Computed values

dissociation of adsorbed CH3CH2I into adsorbed C2H5 and I on CH2CHCHCH2-precovered Mo(110) (1.8 CH2CHCHCH2 per nm²), 1.12 nm² cell | optB88-vdW//rev-vdW-DF2 (remark: the same calculation in rev-vdW-DF2 missed its lab check on clean surfaces' barriers; the layer has a lower arrangement that the search missed; the saddle is mainly another motion than the bond's breaking; further bonds break past the saddle) | forward barrier E_a,fwd, referenced to the adsorbed reactant: 0.13 eV | E_a of the reverse step, with the products adsorbed apart as the reference: 2.12 eV | transition-state energy relative to that on the clean surface, both referenced to the gas phase: 0.02 eV
reaction Ru(cymene)(chd)* → Ru(cymene)* + chd* on Ru(0001) precovered with 10.1 H per nm², 1.59 nm² cell, chd: 1,3-cyclohexadiene, cymene: p-cymene | RPBE//rev-vdW-DF2 (remark: the layer rearranges into a higher form than its reference, and a lower one may exist; the search may have missed a lower arrangement of the layer; the path may rise further; only an estimate, as no saddle converged; the reactant is unbound in this method, so this means little) | forward barrier E_a,fwd, referenced to the adsorbed reactant: 1.08 eV
CH3CH(CH3)NH* → CH3CH(CH3)N* + H* on the Al-terminated NiAl(100) surface | optB88-vdW//rev-vdW-DF2 (remark: the same calculation in rev-vdW-DF2 missed its lab check) | forward barrier E_a,fwd, referenced to the adsorbed reactant: 1.17 eV
reaction H2* → 2 H* on Ni/Si-terminated NiSi(111) precovered with 1.9 (EtCp) per nm², 1.54 nm² cell | optB88-vdW//rev-vdW-DF2 (remark: the same calculation in rev-vdW-DF2 missed its lab check on clean surfaces' barriers) | forward barrier E_a,fwd, referenced to the adsorbed reactant: 0.34 eV | E_a of the reverse step, with the products adsorbed apart as the reference: 1.46 eV
SiBrCH3(a) → CH3(a) + SiBr(a) at the Si-terminated Mo5Si3(110) surface | r²SCAN+rVV10//rev-vdW-DF2 (remark: the same calculation in rev-vdW-DF2 missed its lab check) | forward barrier E_a,fwd, referenced to the adsorbed reactant: 1.67 eV
elementary step SiICH2CHCH2* → CH2CHCH2* + SiI* on CoSi2(110) with mixed Co/Si termination | r²SCAN+rVV10//rev-vdW-DF2 (remark: the same calculation in rev-vdW-DF2 missed its lab check; the surface itself rearranges) | forward barrier E_a,fwd, referenced to the adsorbed reactant: 0.90 eV
reaction SiH3CH3* → SiH2CH3* + H* on Si-terminated MnP-type RhSi(011) (axes b < a < c) precovered with 4.4 CH2CHCH2 per nm², 1.58 nm² cell | RPBE//rev-vdW-DF2 (remark: the barrier may be too high, as the path starts above the reactants' lowest state; the saddle is mainly another motion than the bond's breaking; the reactant is unbound in this method, so this means little) | forward barrier E_a,fwd, referenced to the adsorbed reactant: 1.98 eV
the reaction HCOOH* → CHOH* + O* on Rh(100) | rev-vdW-DF2 (remark: this method missed its lab check) | forward barrier E_a,fwd, referenced to the adsorbed reactant: 0.85 eV | saddle-point energy with respect to the gaseous reactant: 0.07 eV
Ir(CH2CHCH2)(CO)3* fragmentation step giving Ir(CH2CHCH2)(CO)2* + CO* on an Ir(100) slab | optB88-vdW//rev-vdW-DF2 (remark: the same calculation in rev-vdW-DF2 missed its lab check; it probably has a faster way to split) | forward barrier E_a,fwd, referenced to the adsorbed reactant: 0.07 eV | saddle-point energy with respect to the gaseous reactant: -4.93 eV
reaction TiCpCl3* → TiCl3* + (Cp)* on Si-terminated C54-TiSi2(111) precovered with 17.6 Ti per nm², 1.36 nm² cell | RPBE//rev-vdW-DF2 (remark: the program warned about an electronic state; an adsorbed state may be short-lived; it may split as it lands; DFT didn't follow the whole path) | forward barrier E_a,fwd, referenced to the adsorbed reactant: 0.91 eV
elementary step CH3CCH* → CH2CCH* + H* at the Hf/N-terminated (100) surface of HfN | RPBE//rev-vdW-DF2 | forward barrier E_a,fwd, referenced to the adsorbed reactant: 1.49 eV | saddle-point energy with respect to the gaseous reactant: 0.30 eV
CH2C* → CH2* + C* on Si-terminated tetragonal MoSi2(112) | rev-vdW-DF2 (remark: this method missed its lab check; the surface itself rearranges; the saddle has no imaginary mode on a rigid slab) | forward barrier E_a,fwd, referenced to the adsorbed reactant: 1.35 eV
SiClCH3(ads) → CH3(ads) + SiCl(ads) on HfSi(210) (Si termination, cell axes b < c < a) | optB88-vdW//rev-vdW-DF2 (remark: the same calculation in rev-vdW-DF2 missed its lab check) | forward barrier E_a,fwd, referenced to the adsorbed reactant: 1.21 eV
reaction NiCp(NO)* → Ni(cyclo[CCHCHCHCH])(NO)* + H* on Al-terminated Ni2Al3(10-11) | optB88-vdW//rev-vdW-DF2 (remark: the same calculation in rev-vdW-DF2 missed its lab check; it probably has a faster way to split; only an estimate, as no saddle converged; further bonds break past the saddle) | forward barrier E_a,fwd, referenced to the adsorbed reactant: 0.45 eV | saddle-point energy with respect to the gaseous reactant: -3.02 eV
reaction Ru(tmm)* → Ru(CH2C(CH)CH2)* + H* on Al/Ru-terminated RuAl(110), tmm: trimethylenemethane | optB88-vdW//rev-vdW-DF2 (remark: the same calculation in rev-vdW-DF2 missed its lab check) | forward barrier E_a,fwd, referenced to the adsorbed reactant: 0.33 eV
dissociation of adsorbed cyclo[C(CH2O)CHCHCHCH] into cyclo[C(CH2)CHCHCHCH]* and O* on Pt(111) | rev-vdW-DF2 (remark: this method missed its lab check) | forward barrier E_a,fwd, referenced to the adsorbed reactant: 0.89 eV
reaction Al(dmap)I* → AlI* + dmap* on Al/Cu-terminated θ-CuAl2(101), dmap: 1-dimethylamino-2-propoxide | RPBE//rev-vdW-DF2 | forward barrier E_a,fwd, referenced to the adsorbed reactant: 1.22 eV
Si3H8* → SiH3SiHSiH3* + H* on Mo3Si(110), Si-terminated, 3.7 N(CH3)2 nm⁻² precoverage, 1.35 nm² cell | r²SCAN+rVV10//rev-vdW-DF2 (remark: the same calculation in rev-vdW-DF2 missed its lab check on clean surfaces' barriers; the layer rearranges into a higher form than its reference, and a lower one may exist; an adsorbate has partly split; the search may have missed a lower arrangement of the layer) | forward barrier E_a,fwd, referenced to the adsorbed reactant: 0.05 eV | E_a of the reverse step, with the products adsorbed apart as the reference: 0.62 eV